| Formula | Case | Functional | Remark | Change in transition-state energy from the clean surface, with both energies relative to the gas [eV] |
|---|---|---|---|---|
| H2* dissociation to 2 H* on Mo(321) pre-covered with 16.2 Si atoms/nm² | 1.11 nm² cell | RPBE//rev-vdW-DF2 | it binds differently on the clean surface | 1.06 |